DFT results

hexagonal gallium(II) sulfide, calculated at 600 K; r2SCAN+rVV10; cubic anharmonicity of the forces at classical thermal amplitudes as a percentage of the harmonic term: 23; 100 × τ_4ph⁻¹/τ_total⁻¹ for heat-carrying modes: 20; percentage contribution of tunneling to thermal conductivity: 1
monoclinic Y2Si4CN6 (P21/c); r2SCAN; vibrational Helmholtz free energy at 50 K: 96 meV/atom; vibrational Helmholtz free energy at 100 K: 95 meV/atom; vibrational Helmholtz free energy at 200 K: 89 meV/atom; vibrational Helmholtz free energy at 298 K: 79 meV/atom; vibrational Helmholtz free energy at 600 K: 16 meV/atom; vibrational Helmholtz free energy at 1000 K: -119 meV/atom
layered perovskite strontium pyroniobate (Cmc21); r2SCAN; percent change in lattice parameter a per 1% change in volume: 0.08; axial strain εb (%) at a volume strain of 1%: 0.60; Δc/c (%) per 1% ΔV/V: 0.31
spinel CdY2Se4 (Fd-3m); r2SCAN+rVV10 and r2SCAN; average longitudinal optical (LO) phonon energy: 26 meV
NiCoV4O12 (P1); r2SCAN+U and HSE06; wavenumber of the most intense infrared band: 669 cm^-1; absolute infrared intensity of the most intense band: 9122 km/mol; total infrared intensity: 20184 km/mol; highest polar longitudinal optical phonon frequency: 1039 cm^-1
InAl3P4 (P-43m), at 300 K; r2SCAN; cubic anharmonicity of the forces at classical thermal amplitudes as a percentage of the harmonic term: 16; 100 × τ_4ph⁻¹/τ_total⁻¹ for heat-carrying modes: 6; percentage contribution of tunneling to thermal conductivity: 1
LuNbO4 (C2/m); r2SCAN; phonon cut-off frequency ν_max: 970 cm^-1; highest LO phonon frequency at Γ: 970 cm^-1; average phonon frequency ⟨ω⟩: 350 cm^-1; Debye temperature from the mean lattice vibrational frequency: 672 K; maximum phonon gap width Δω_max: 0 cm^-1; zero-point energy: 65.2 meV/atom
rhombohedral Mo7La7O30 (R-3), calculated at 600 K; r2SCAN+U; κph: 1.4 W/(m K); isotopically pure lattice thermal conductivity: 1.4 W/(m K); κph with boundary scattering for 100 nm grains: 1.3 W/(m K); thermal diffusivity due to phonons: 0.48 mm²/s; isochoric volumetric heat capacity: 2.91 MJ/(m³ K); heat-capacity-weighted anharmonic phonon linewidth as a percentage of frequency: 5.5
monoclinic Sn2Zn2As3P (C2); r2SCAN+rVV10 and r2SCAN; Frohlich constant for electrons: 0.050; e⁻ polaron binding energy: 1.6 meV; polaronic electron mass: 0.045 m0; Fröhlich coupling constant α for holes: 0.139; E_bind of the hole polaron: 4.6 meV; average longitudinal optical (LO) phonon energy: 33 meV
CaLa4Te5 (I4/mmm); PBEsol + SOC; plasma frequency: 4.0 eV; rms electron speed at EF: 0.56 ×10⁶ m/s; total density of states at EF (spin up + spin down): 0.61 per eV per atom; electron-phonon coupling parameter λep: 0.37; transport electron-phonon coupling constant: 0.43; median phonon energy weighted by α_tr²F(ω)/ω: 9.8 meV
Ba2PtHfO6 (Fm-3m), holes; HSE06 + SOC; thermopower at 300 K for a doping level of 1e+18 cm⁻³: 697 uV/K; thermopower at 300 K for a doping level of 1e+19 cm⁻³: 498 uV/K; thermopower at 300 K for a doping level of 1e+20 cm⁻³: 303 uV/K; thermopower at 300 K for a doping level of 1e+21 cm⁻³: 128 uV/K
AgCuFe2O4 (P-6m2); HSE06; electronic contribution to the dielectric constant: 6.15; refractive index: 2.48; birefringence Δn: 0.165; below-gap reflectance: 0.181; clamped-ion polarisability: 14.4 Å³ per formula unit